First-principles data

At the PBEsol level, the Sc-Co-Al compound ScCo4Al8 (space group Immm, no. 71) (remark: doubtful: it relaxed to a cell whose proportions differ from the given one's by over 8%) shows a DOS within ~0.4 eV of EF of 0.701 states/eV per atom. At the LDA level, LaAuZn2Si (space group Imm2) (remark: doubtful: it includes the strain energy of another functional's geometry) shows an E_f of -0.57 eV atom⁻¹. According to r²SCAN, the Pt-Co-Cu-Al compound PtCoCu2Al4 (space group I4/mmm, no. 139) has an E_f of -0.50 eV atom⁻¹. At the vdW-DF-cx level, Ag on the Ti site (Ag_Ti) in geikielite (magnesium titanate) (1 out of 8) shows a total magnetization of the cell of 1 μB and a largest local spin magnetic moment μ_spin of 0.317 μB. At the r²SCAN level, the NiAs-type cobalt(II) sulfide(10-10) surface (space group P6_3/mmc, no. 194) (t_film = 11.4 Å) shows a DOS within ~0.2 eV of EF of 0.705 states/eV per atom. According to r²SCAN, HgZnSe2 (mercury zinc selenide) (space group I-42d, no. 122) has an E_f of -0.54 eV atom⁻¹. At the PBEsol level, a slab model of the (0001) surface of Pt-Cu compound Pt2Cu (approximately 13 Å thick, with Au on the outermost Pt sites) shows a DOS within ~0.2 eV of EF of 0.526 states/eV per atom. According to r2SCAN+SOC, SrMgZnGe2 (strontium magnesium zinc germanide) (space group I-4m2, no. 119) has a DOS within ~0.4 eV of EF of 0.269 states/eV per atom. According to r2SCAN+rVV10+SOC, Cu8In (space group I4/mmm) has an E_f of 0.01 eV atom⁻¹. At the WC level, a neutral Bi monovacancy (V_Bi) (7-fold site) in LiBi4Nb3O14 (lithium bismuth niobium oxide) (space group C2/c, no. 15) (44-site supercell) shows a calculated highest occupied to lowest unoccupied eigenvalue gap of 0.221 eV. At the DD-RSH-CAM level, a neutral O monovacancy (V_O) (next to 1 B) in Ba2PbB6O12 (space group R-3, no. 148) (42-site supercell) shows a calculated largest energy gap near the Fermi level of 5.009 eV and a calculated highest occupied to lowest unoccupied eigenvalue gap of 5.009 eV. According to PBEsol, the (10-10) facet of Zr-Nb-Mn compound ZrNbMn4 (space group P-3m1, no. 164) (t_film = 8.3 Å) (remark: doubtful) has a vacuum work function of 3.86 eV. According to optB88-vdW, a neutral S vacancy (next to 1 Pb and 5 Sn) in PbSn4S5 (space group I4) (30-atom cell, from the pure elements) (remark: doubtful: it includes the strain energy of another functional's geometry) has a defect formation energy of 2.52 eV. At the LDA level, the (010) facet of AgSn2Se3 (silver tin selenide) (space group Immm, no. 71) (t_film = 5.7 Å) (remark: doubtful: it includes the strain energy of another functional's geometry) shows a surface formation energy of 0.40 J m⁻². According to HSE06+D3(BJ), a neutral Sb antisite on the As site (Sb_As) in Sb3AsTe3 (space group C2/m, no. 12) (42-site supercell) has a DOS within ~0.4 eV of EF of 0.112 states/eV per atom. At the PBEsol level, the (110) facet of Ti3MoN2 (titanium molybdenum nitride) (space group C2/m, no. 12) (t_film = 11.3 Å) shows a surface formation energy of 2.75 J m⁻². At the r²SCAN level, a neutral Si antisite on the vanadium site (Si_V) in VNi2Si3 (vanadium nickel silicide) (space group P-4m2, no. 115) (24-site supercell) shows a DOS within ~0.4 eV of EF of 0.423 states/eV per atom, a spin polarization P close to the Fermi level of 37.53 %, a total magnetization of the cell of 2.561 μB and a largest local spin magnetic moment μ_spin of 1.394 μB. At the HSE06 level, the (100) facet of Au-Ag compound Au3Ag7 (space group C2/m, no. 12) (t_film = 14.4 Å) (remark: doubtful: it includes the strain energy of another functional's geometry) shows a surface formation energy of 0.98 J m⁻². At the r²SCAN level, a neutral Br monovacancy (V_Br) in elpasolite Cs2NaInBr6 (30 atoms per supercell, pure elements as reference) shows a defect formation energy of 2.82 eV. At the HSE12s level, the (110) facet of Zr-Ru-Ni-In compound ZrRuNiIn (space group F-43m, no. 216) (t_film = 4.5 Å) shows a calculated E_gap of 0.00 eV. At the r2SCAN0 level, S substituting for Br (3-fold site) in Li2CaBr4 (space group C2/m) (1 in 20) (remark: doubtful) shows a calculated largest energy gap near the Fermi level of 3.688 eV. At the r²SCAN level, the (11-20) surface of Mg4Rh2SnGe (space group P-6m2) (6.6 Å film) shows a surface formation energy of 1.13 J m⁻². According to MACE-MPA-0 (machine-learned potential), HfZr7O4 (hafnium zirconium oxide) (space group Cm, no. 8) has an E_f of -1.86 eV atom⁻¹. According to HISS, the W-Au-Sn compound WAu9Sn2 (space group P1, no. 1) (middle pair) has a DOS within ~0.4 eV of EF of 0.340 states/eV per atom. According to PBEsol, a neutral native Ca interstitial (Ca_i) in Ba-Ca compound Ba5Ca (space group P4/mmm, no. 123) (24-site supercell) has a DOS within ~0.4 eV of EF of 1.478 states/eV per atom. At the rVV10 level, Ga3TeSeS (space group Cm, no. 8) shows an E_f of -0.52 eV atom⁻¹. According to LDA, a slab model of the (10-11) surface of Ir-Pd-Sn compound IrPd2Sn4 (film thickness ~11 Å, plane indexed on the ordered lattice) has a DOS within ~0.2 eV of EF of 0.512 states/eV per atom. According to rMS-RPBEl, Mn2ZnC (space group P63/mmc) has a DOS within ~0.4 eV of EF of 0.437 states/eV per atom, a spin polarization P close to the Fermi level of -38.96 % and a largest local spin magnetic moment μ_spin of 2.546 μB. According to HSE06, the Mn-Fe-Sn compound Mn2FeSn (space group F-43m, no. 216) has a DOS within ~0.2 eV of EF of 0.562 states/eV per atom, a spin polarization P close to the Fermi level of -63.94 % and a largest local spin magnetic moment μ_spin of 4.051 μB. According to r²SCAN, I on the S site (I_S) (3-fold site) in LaCuS2 (lanthanum copper sulfide) (space group P2_1/c, no. 14) (1 out of 16) has an energy of substitution of 1.95 eV. According to MACE-MPA-0 (machine-learned potential), NaGaTe2 (sodium gallium telluride) (space group I-42d, no. 122) has a single-crystal elastic constant C44 of 11.66 GPa, an isotropic Poisson ratio (VRH) of 0.339, a polycrystalline longitudinal sound velocity of 2.669 km/s, a shear sound speed (polycrystalline) of 1.317 km/s and a Debye characteristic temperature from elastic data of 135.2 K. According to CHGNet 0.3.0 (machine-learned potential), the (001) facet of TaNiB (tantalum nickel boride) (space group Cmcm, no. 63) (t_film = 4.6 Å) has a surface formation energy of 2.33 J m⁻².